Computed values

## amorphous In-Ga-Zn-O (In:Ga:Zn = 5:1:3), O atom (bonded to 2 In and 1 Ga; 3.46 Å from the defect) at an O vacancy with one H 2.4 Å away (charge -1; as H on metal; the missing O was bonded to 2 In, 1 Ga and 1 Zn; the metals nearest to the vacant site are In at 1.5 Å, In at 1.8 Å, Zn at 2.6 Å, Ga at 2.9 Å and Zn at 3.7 Å)
HSE06 on r2SCAN geometries results
remark: such values missed their lab check; a learned potential made the glass; it may ionize in a larger cell; metals trap two of the electrons, and in HSE06 such forms are almost never as stable as charge +1
¹⁷O quadrupolar coupling constant C_Q: 5.76 MHz

## protolysis reaction Ga(CH₃)₃(g) + (CH₃)₂NNH₂(g) → Ga(CH₃N(CH₃)NH)(CH₃)₂(g) + CH₄(g)
transition-state theory with Eckart tunneling on ωB97M-V//ωB97X-D3(BJ) results
remark: this method missed its lab check on rates
log₁₀[k∞(100 °C)/(cm³ molec⁻¹ s⁻¹)]: -23.0
log₁₀[k∞(200 °C)/(cm³ molec⁻¹ s⁻¹)]: -21.5
log₁₀[k∞(300 °C)/(cm³ molec⁻¹ s⁻¹)]: -20.4
log₁₀[k∞(400 °C)/(cm³ molec⁻¹ s⁻¹)]: -19.5

## m-hafnium oxide, Sr–Ti defect pair (Sr_Hf–Ti_Hf), charge -2, atom: Ti with 6 O at 1.77 to 2.19 Å, part of the defect
r2SCAN ΔSCF results
remark: such values missed their lab check, which had only other elements
Ti 2p core-level binding energy shift relative to substitutional Ti on the Hf site in charge state 0: -0.62 eV
initial-state contribution to the Ti 2p core-level shift relative to substitutional Ti on the Hf site in charge state 0: -0.87 eV
final-state contribution to the Ti 2p core-level shift relative to Ti on the Hf site in charge state 0: 0.25 eV

## bare a-Al₂O₃, one impact of a neutral 25 eV Ar atom, normal incidence, aimed 0.1 Å from the highest atom (O), path passing 0.10 Å from O at the top and 1.49 Å from Al 0.5 Å below the top, slab at 0 K, at peak force on the projectile
PBEsol on r2SCAN geometries results
remark: not checked against measurements; one trajectory, not a mean; a learned potential made the glass
PE vs. resting slab + distant projectile: 8.58 eV

## WOF₄(g) + 5 SiH₂Cl₂(g) -> WSi₂(s) + 2 SiF₂(g) + SiO(g) + 10 HCl(g)
CCSD(T) with measured sublimation enthalpies and rev-vdW-DF2's formation energy of the solid results
ΔrH(298 K): 6.88 eV

## fluorine diffusion from below toward the θ-CuAl₂(001) surface with Al termination, least strongly bound atom of the F adlayer (5.5 nm⁻², 4 per cell), from its lowest-energy site within 2.15 Å below the surface to its lowest-energy adsorption site, other adatoms remaining on the surface
RPBE on rescaled rev-vdW-DF2 geometries results
remark: not checked against measurements; the saddle leads to a state with another adatom moved
effective barrier for the overall process, ZPE not included: 0.42 eV

## YCoSi2 [Cmcm], (100) top surface, current along [001], single crystal with fully diffuse surfaces
r2SCAN + a Boltzmann size-effect model results
remark: not checked against measurements; its bulk resistivity comes from a calculation that missed its lab check
resistivity of a 5 nm wide square wire at 295 K: 26.2 micro-ohm cm
resistivity of a 10 nm wide square wire at 295 K: 21.0 micro-ohm cm
resistivity of a 20 nm wide square wire at 295 K: 18.3 micro-ohm cm

## Cl-decorated V_O near the interface between amorphous HfO₂ and monolayer WSe₂, 2.0 Å into the a-HfO₂ from interface 1
HSE06+D3(BJ) results
remark: one site in one model; not checked against measurements
energy released on binding a free Cl atom, with the defect in charge state +1 both before and after: 5.80 eV